DFT results

| crystal | space group | method | result |
|---|---|---|---|
| Zr4PTe4 | C2/m, #12 | r2SCAN+rVV10 | electronic density of states N(EF) with SO coupling 0.31 per eV per atom |
| Ca2MgPtAl3Ge2 | Amm2, #38 | r2SCAN | electronic density of states N(EF) with SO coupling 0.30 per eV per atom |
| Hf2AuAl3 | R-3m, #166 | r2SCAN | electronic density of states N(EF) with SO coupling 0.44 per eV per atom |
| Ti6Au2ON | Fm-3m, #225 | r2SCAN | electronic density of states N(EF) with SO coupling 0.43 per eV per atom |
| Ca2TiPt4Ge3 | P-4m2, #115 | r2SCAN | electronic density of states N(EF) with SO coupling 0.53 per eV per atom |
| Ti12Sn3Sb | Pmmm, #47 | r2SCAN | electronic density of states N(EF) with SO coupling 0.78 per eV per atom |
| BaIrZn2Sn | P4/mmm, #123 | r2SCAN | electronic density of states N(EF) with SO coupling 0.61 per eV per atom |
| SrBi5O9 | P1, #1 | r2SCAN+rVV10 | electronic density of states N(EF) with SO coupling 0.05 per eV per atom |
| CaAu2Sb | Pmmm, #47 | r2SCAN | electronic density of states N(EF) with SO coupling 0.21 per eV per atom |
| Hf2TiAuC | P4/mmm, #123 | r2SCAN | electronic density of states N(EF) with SO coupling 0.35 per eV per atom |
| La2Pt6P3 | I41/amd | r2SCAN | electronic density of states N(EF) with SO coupling 0.48 per eV per atom; cohesive energy per atom with spin-orbit coupling (SOC) 5.51 eV/atom |
| SrCu9Sn4 | I4/mcm, #140 | r2SCAN | electronic density of states N(EF) with SO coupling 0.19 per eV per atom |
| TaAl5 | P6322, #182 | r2SCAN | electronic density of states N(EF) with SO coupling 0.53 per eV per atom; cohesive energy per atom with spin-orbit coupling (SOC) 4.43 eV/atom |
| CaTi4Te8 | R-3m, #166 | r2SCAN+rVV10 | electronic density of states N(EF) with SO coupling 0.55 per eV per atom |
| Sc4SnN2S | P-6m2, #187 | r2SCAN | electronic density of states N(EF) with SO coupling 0.34 per eV per atom |
| Sc3HfZr2 | Pmmn, #59 | r2SCAN | electronic density of states N(EF) with SO coupling 1.24 per eV per atom; cohesive energy per atom with spin-orbit coupling (SOC) 4.81 eV/atom |